| Crystal | Space group | System | Functional | E_f [eV] |
|---|---|---|---|---|
| monoclinic Ca5MnSe6 | #12 | neutral Ca vacancy (site 1 of 3), 36-atom cell, from the pure elements | PBEsol | 5.00 |
| MgCd6ZnSe8 | P-42m | neutral Cd vacancy (site 2 of 3), 32-atom cell, from the pure elements | r²SCAN | 3.92 |